Calculated properties

| crystal | space group | system | functional | remark | result |
|---|---|---|---|---|---|
| amorphous In-Zn oxide (In:Zn = 2:1) | - | O atom (bonded to 2 In and 2 Zn; 2.96 Å from the defect) at interstitial H (charge -1; as H on metal; nearest metals In at 1.9 Å, In at 2.0 Å, In at 2.2 Å, In at 3.0 Å and Zn at 3.3 Å) | r²SCAN | not checked against measurements; a learned potential made the glass; usually not the lowest form at this charge; includes a lasting rearrangement of the glass; without the cell's charged background, about 0.2 eV higher per unit of positive charge; with the core hole its sign may differ | initial-state O 1s core-level shift (CLS) from the mean O binding energy in the defect-free film -0.07 eV; initial-state O 1s core-level binding energy shift relative to the same atom in the defect-free structure 0.04 eV |
| C | Fd-3m | Sc on C's site, net spin 1 μB at charge 0 and 0 μB at charge -1 | HISS | such values missed their lab check | photon energy of vertical emission on electron capture at charge 0, if radiative 3.37 eV; vertical defect-to-conduction-band transition energy, initial charge -1 4.16 eV; Eem for hole capture at q = -1 (vertical, if radiative) 1.86 eV; optical ionization energy (vertical) for hole detrapping from charge 0 2.65 eV |
| cleavage of the Si–O bond by aqueous F⁻ in the SiF3-OSi(OH)3 cluster model of SiO2 | - | no further explicit waters, etchant at 1 mol/L, associative path | ωB97M-V/SMD//B3LYP-D4 | this method missed its lab check; the change with temperature is unreliable; rough, as its top isn't a saddle; with so few waters the barrier may be far off | Gibbs free energy barrier at 80 °C (largest rise from the reactants or any preceding minimum) 141.7 kJ mol⁻¹; log10 of the Eyring rate constant per bond (s⁻¹) at 80 °C and 1 M etchant -8.1 |
| amorphous multicomponent oxide with In, Ga and Zn cations in a mole ratio of 3:2:1 | - | O atom (bonded to 3 In and 1 Zn; 2.89 Å from the defect) at interstitial H (charge -1; as H on metal; nearest metals In at 1.8 Å, Ga at 2.4 Å, Ga at 2.9 Å, In at 2.9 Å and Zn at 3.0 Å) | r²SCAN | such values missed their lab check; a learned potential made the glass; usually not the lowest form at this charge | ¹⁷O quadrupole coupling C_Q (eQV_zz/h) 4.32 MHz; η (EFG) 0.15 |
| dimerized Ge(100)-(2×1) slab with one Ge–SH and one Ge–H bond per dimer (all Ge–SH on the same side of the row) | - | band of the Mo-Cl stretch of Cl bonded to Mo (mixed with the skeletal bend at Mo bonded to Cl, two O and S; one mode per cell) at the reacting site after the step S-H* + MoO2Cl2 → S-MoO2Cl* + HCl, 1.3 nm² cell | GGA-PBEsol | not checked against measurements; the product may have lower forms; rough, from few k-points | in-plane IR intensity per cell (x + y) 130 km/mol |
| pristine (110) facet of Ta | - | ordered monolayer of the phosphonic acid C18H39O3P (R-PO(OH)2 → RPO3* + H2, R = octadecyl), 3.72 molecules per nm², 2 per cell | rev-vdW-DF2 | this kind of calculation missed its lab check; such tilts were far too large | mean tilt angle θ of the tails relative to the surface normal 50 degrees |
| AlF3 | - | Al recoil, α-AlF3 structure, bonded to 6 F, 176-atom cell at 0 K, kicked along [1 -0.14 -0.86 -0.18], 22° from pointing at a bonded neighbour, on a line that passes 0.5 Å from the F atom 4.1 Å ahead, one trajectory after a recoil of 56.3 eV | r²SCAN | not checked against measurements | E_stored (relaxed defect configuration) 5.52 eV |
| freestanding (001)-oriented Hf0.5Zr0.5O2 thin film 6 cation layers thick, cut from the ferroelectric orthorhombic Pca2_1 phase | - | polar axis c, Hf and Zr in alternate planes, with 1 HCl taken up on each face per 26 Å² cell, faces named by its polarization as cut | HSE06 on r2SCAN+rVV10 geometries | not checked against measurements; the film left that phase as it relaxed, and what it became depends on the search; rough, as the bare film leaves this phase | average adsorption energy E_ads per HCl molecule, referenced to the clean slab (negative if favourable) -1.772 eV |
| Aurivillius-phase SrBi2Ta2O9 | #36 | Pd_i | HSE | - | minimum Pd–O interatomic distance in charge state +4 1.99 Å; minimum Pd–O interatomic distance in charge state +3 2.00 Å; minimum Pd–O interatomic distance in charge state +2 1.99 Å; minimum Pd–O interatomic distance in charge state +1 2.15 Å; minimum Pd–O interatomic distance in charge state 0 2.16 Å |
| Mo2C | #60 | Mg_Mo | PBEsol on r2SCAN geometries | not checked against measurements | solution energy of Mg relative to bulk Mg and bulk Mo 0.88 eV |
| monolayer CuBiP2Se6 in the CuInP2S6 structure | - | uniform polarization reversal at fixed lattice, starting with the dipole pointing up, s is the path length over all atoms | r2SCAN+rVV10 | not checked against measurements | ΔE(s = 0.33 Å) 25.1 meV per 10-atom cell; ΔE(s = 0.71 Å) 62.8 meV per 10-atom cell; ΔE(s = 1.01 Å) 67.9 meV per 10-atom cell; ΔE(s = 1.29 Å) 74.2 meV per 10-atom cell; ΔE(s = 1.79 Å) 52.8 meV per 10-atom cell; ΔE(s = 2.13 Å) 29.0 meV per 10-atom cell |
| initially bare Si0.5Ge0.5(100)-p(2×2) with buckled dimers after adsorption of 6.5 HF per nm² | - | 1.23 nm² cell | r2SCAN+rVV10 | a rebuilt layer, which a real surface needn't reach; one random arrangement of the alloy; this method missed its lab check on level shifts | Ev of the slab's upper half relative to E_vac -5.95 eV; lowest unoccupied eigenvalue of the upper half of the slab, aligned to the vacuum level -4.34 eV |
| first intermediate in the aqueous cleavage of the Si-N bond of Si(NHSiH3)(NH2)2-NHSiH3 (a cluster model of silicon nitride) by HF with H3PO4 | - | 3 further explicit waters, etchant at 1 mol/L, its parts already together, associative path; at this point: adduct | ωB97M-V/SMD//B3LYP-D4 | - | Si-N WBO (bond to leaving group) 0.76; central Si atomic charge (IAO) 1.78 e; IAO-derived partial atomic charge on the N being displaced -1.16 e; Wiberg bond index of the newly formed Si–F bond 0.47 |
| h-BN | P63/mmc | vacancy of B, net spin 1 μB at charge 0 and 2 μB at charge -1 | HISS | may be a broken-symmetry spin state; such values missed their lab check | reorganization energy in charge state 0, from the optimized geometry of charge state -1 0.50 eV; S (q = 0, from the q = -1 geometry) 6.1; effective phonon frequency ħΩ for charge state 0 in the 0/-1 configuration coordinate diagram 71 meV; reorganization energy in charge state -1, from the optimized geometry of charge state 0 0.50 eV; S (q = -1, from the q = 0 geometry) 6.1; effective phonon frequency ħΩ for charge state -1 in the 0/-1 configuration coordinate diagram 70 meV |
| ZB ZnO containing 4.17% lithium and 4.17% scandium (cation basis) | - | stress-free, one quasi-random Zn44Li2Sc2O48 cell | LDA | not checked against measurements | energy referenced to the wurtzite polymorph 23.1 meV per formula unit |
| α-Al2O3 | #167 | La_Al-C_Al pair, charge +1, C1 symmetry, local vibrational mode: the highest of 3 | RPBE at r2SCAN's lattice | its lab check passed, but had no case like this | ω_harm 1420 cm^-1 |
| reaction Ir(Me-amd)(CO)2* → Ir(CO)2* + Me-amd* on Ir(111) precovered with 7.4 O per nm² | - | 1.61 nm² cell, Me-amd: N,N'-dimethylacetamidinate | optB88-vdW//rev-vdW-DF2 | the same calculation in rev-vdW-DF2 missed its lab check on clean surfaces' barriers; DFT didn't follow the whole path; it binds differently on the clean surface | transition-state energy relative to that on the clean surface, both referenced to the gas phase 1.70 eV |
| Si-terminated IrSi(011) with one Ir atom 0.8 Å below the surface replaced by H | - | axes b < a < c, H sits at the side of the vacancy, whose formation is included | r2SCAN+rVV10 on rescaled rev-vdW-DF2 geometries | the same calculation in rev-vdW-DF2 missed its lab check on pure metals; metastable, as the impurity lies lower away from the site | substitutional formation energy of H on the Ir site relative to ½ H2(g) and bulk Ir 1.24 eV; impurity segregation energy, E(this site) − E(same site type 3.5 Å deep) -0.39 eV |
| InGaZnO4 (R3m) with [H_O] = 4.9×10²⁰ cm⁻³ (1% of all O sites) | - | crystal with Ga and Zn in separate layers, periodic array of neutral dopants, site beside 1 Ga and 3 Zn, at the undoped r2SCAN lattice, no spin-orbit coupling | LAK on r2SCAN geometries | the same calculation in HSE06 missed its lab check | calculated doping-induced band gap change between the host-like band edges 0.085 eV |
| hydroxylated α-quartz SiO2(0001) with 9.7 geminal silanols per nm² | - | etch step (*O)2Si(OH)2 + HF(g) + NH3(g) → (*O)2SiF(OH) + H2O(g) + NH3(g) (HF replacing OH, with NH3 as the proton's relay), 1.44 nm² cell | HSE06-D3(BJ)//r2SCAN+rVV10 | r2SCAN+rVV10 missed its lab check on barriers; a barrierless path may exist; a higher saddle may lie on the way; the saddle covers only a later part of the step; the saddle covers only part of the step; the saddle may be that of another motion | transition-state energy relative to the adsorbed products 0.30 eV |
| threefold-coordinated Ge atom with three O neighbors and a dangling bond in the vicinity of the nitrided-GeO2/Ge(001) interface | - | 5.1 Å into the amorphous GeO2 from interface 1, total charge 0, reaction: Ge• + HCl → Ge-Cl + H | HISS | one path at one site in one model; not checked against measurements | reaction energy referenced to isolated reactants, with the products fully separated 0.66 eV |
| WC | #187 | Os_W, rich limits set by the pure elements or spontaneous vacancies, ignoring other compounds | r²SCAN | not checked against measurements | solution energy of Os under W-rich conditions, relative to bulk Os 1.01 eV; solution energy of Os under C-rich conditions, relative to bulk Os 0.55 eV |
| bare Rh(111) | - | Ru atom (in C5H5Ru; bonded to 5 C, and to 3 Rh of the surface) of reacted RuCp2 (split into C5H5Ru (on Rh) and C5H5 (on Rh)), coverage 1.01 per nm² | RPBE ΔSCF on r2SCAN+rVV10 geometries | its lab check passed, but had no case like this; its calibration, in a metal, may not carry over; other products may be lower; less sure for a transition metal in a compound | BE(Ru 3d5/2) relative to the Fermi edge with single-line experimental calibration 279.69 eV |
| amorphous-phase La2Si2O7 | - | one He atom, at one cell's lowest site, centred 2.55 Å from the nearest atom of the undisturbed glass, closest contact He to O 2.59 Å, at rest | r2SCAN+rVV10 | a learned potential made the glass | highest harmonic frequency of the guest (host atoms fixed) 290 cm^-1; ω_harm of the guest (2nd highest mode, fixed host) 230 cm^-1; 3rd highest harmonic frequency of the guest (host atoms fixed) 190 cm^-1 |
| AlN with 6.25% cation-site Si doping compensated by 2.08% cation-site vacancies in the layered-hexagonal (h-BN-type) phase, layers held planar | - | clamped to the wurtzite phase's (0001) plane at 0% biaxial strain, one quasi-random Al44Si3N48 cell | r²SCAN | not checked against measurements | unit-cell edge length a 3.098 Å; lattice constant c 4.440 Å |
| an antiparallel bilayer of H-WTe2 on GaS with its upper layer shifted 5/6 of the cell's long diagonal from AbbA AcA stacking | - | sites lettered from the bottom, anions in capitals, strained to a common lattice, AbbA BaB is at 1/3 | r2SCAN+rVV10 | not checked against measurements | E − E(AbbA BaB) 48.27 meV per unit cell; interlayer distance between facing atomic planes 3.784 Å; ΔV (top vacuum − bottom vacuum) -17.4 mV |
| (001) silicon with Al2O3 over an interlayer of SiO2 | - | O atom (bonded to 2 Si at 1.62 to 1.68 Å with an angle of 132°; 3.5 Å from the defect's centre; 0.8 Å into the amorphous SiO2 from the Si/SiO2 interface at the channel's upper face) at a Si dangling bond (backed by three Si) (charge -1; 0.2 Å into the Si from the Si/SiO2 interface at the channel's upper face) in a stack | HSE | one small model of the interface | ground-state IAO charge of O -0.91 e |
| Pt(CH3)2(cod) adsorbed on Pt(111) | - | cod: 1,5-cyclooctadiene | rev-vdW-DF2 | - | ZPE change on adsorption -0.03 eV; total net Bader charge summed over the adsorbate atoms 0.49 e; work function change upon adsorption at one adsorbate per 1.69 nm² -1.31 eV; highest harmonic wavenumber of the adsorbate 3051 cm^-1 |
| the aqueous cleavage of the Ge-Ge bond of Ge(OGeH3)(GeH3)2-GeH3 (a cluster model of germanium under its native oxide) by HF2⁻ | - | 3 further explicit waters, etchant at 1 mol/L, an alternative to the lowest path found, associative path | ωB97M-V/SMD//B3LYP-D4 | this method missed its lab check; rough, as a constrained structure stands in for a saddle; ωB97M-V's barriers for Ge and SiGe are far above those from measured etch rates | Gibbs free energy barrier at 25 °C (largest rise from the reactants or any preceding minimum) 123.5 kJ mol⁻¹ |
| Ga segregant at the Ti-terminated Al(111)/TiN(111) coincidence interface | - | one solute atom per 0.90 nm², matched at 13:12 surface cells, rotated by 16.1°, TiN strained by -1.7% and -1.7% | GGA-PBEsol | not checked against measurements; an idealized interface, with no sites tried inside the TiN | lowest segregation energy, referenced to a substitutional site in bulk Al (negative values favour segregation) -0.23 eV |
| amorphous In-Zn oxide (In:Zn = 1:2) | - | Zn atom (neighbours O at 1.83, 1.83 and 2.00 Å; nearest metal Zn at 2.98 Å; 2.14 Å from the defect) at an O vacancy (charge +2; the missing O was bonded to 1 In and 3 Zn; nearest metals Zn at 2.1 Å, Zn at 2.3 Å, In at 2.6 Å, Zn at 2.9 Å and Zn at 2.9 Å) | HSE06 on r2SCAN geometries | such values missed their lab check; a learned potential made the glass | ⁶⁷Zn quadrupole coupling constant (C_Q) 52.2 MHz; η (EFG) 0.81 |
| amorphous multicomponent oxide with In, Ga and Zn cations in a mole ratio of 1:3:6 | - | O atom (bonded to 2 Ga and 1 Zn at 1.86 to 2.02 Å), defect-free, quenched sample 7 | LAK on r2SCAN geometries | such values missed their lab check; a learned potential made the glass | ¹⁷O quadrupole coupling C_Q (eQV_zz/h) 5.33 MHz |